Si(OEt)4 adsorbed on Ru(0001), with a quarter layer of O in hcp hollows (2×2), intact molecule, surface coverage 0.99 nm^-2; r²SCAN+rVV10; d_min(O_ads-Ru_surf) 2.42 Å; largest change in C-O bond length on adsorption 0.038 Å; largest change in Si-O bond length on adsorption 0.033 Å; largest change in C-H bond length on adsorption 0.016 Å